Computed values

Crystal  System  Functional  Remark  Result
bare TiN(100)  inhibitor layer of chlorotrimethylsilane (bound by SiMe3Cl → SiC3H9* + Cl*), 1.78 nm² cell  optB88-vdW//r2SCAN+rVV10  r2SCAN+rVV10 missed its lab check on layers' densities and losses; its electronic state is in doubt  maximum coverage before sites run out or added molecules gain over 0.5 eV less than the first 2.2 molecules per nm²
clean Ru(0001)  inhibitor layer of acetylacetone (enol) (bound by Hacac → C5H7O2* + ½ H2), 1.57 nm² cell  RPBE//r2SCAN+rVV10  r2SCAN+rVV10 missed its lab check on layers' densities and losses  maximum coverage before sites run out or added molecules gain over 1.9 eV less than the first 3.2 molecules per nm²
bare Mo(110)  inhibitor layer of ethanol (bound by EtOH → C2H5O* + ½ H2), 1.54 nm² cell  r2SCAN+rVV10  this method missed its lab check on layers' densities and losses  maximum coverage before sites run out or added molecules gain over 1.3 eV less than the first 5.9 molecules per nm²
amorphous HfO2 film surface with an areal OH density of 6.7/nm²  inhibitor layer of isopropanol (bound by iPrOH + OH* → C3H7O* + H2O), 1.19 nm² cell  ωB97M-V//r2SCAN+rVV10  r2SCAN+rVV10 missed its lab check on layers' densities and losses; one patch of a glass that a learned potential made; the full layer is unfavourable at 200 °C and 100 Pa  maximum coverage before sites run out or added molecules gain over 0.7 eV less than the first 5.0 molecules per nm²
α-cristobalite SiO2(101) slab terminated by single silanols at a coverage of 4.9 nm⁻²  inhibitor layer of (dimethylamino)trimethylsilane (bound by SiMe3(NMe2) + H* → SiC3H9* + C2H7N), 1.63 nm² cell  rev-vdW-DF2//r2SCAN+rVV10  r2SCAN+rVV10 missed its lab check on layers' densities and losses  maximum coverage before sites run out or added molecules gain over 0.5 eV less than the first 2.5 molecules per nm²
clean Cu(111)  inhibitor layer of (dimethylamino)trimethylsilane (bound by SiMe3(NMe2) → SiC5H14N* + ½ H2), 1.48 nm² cell  r2SCAN+rVV10  this method missed its lab check on layers' densities and losses; the full layer is unfavourable at 200 °C and 100 Pa; the full layer's count is a toss-up; this layer may not form  maximum coverage before sites run out or added molecules gain over 0.5 eV less than the first 2.0 molecules per nm²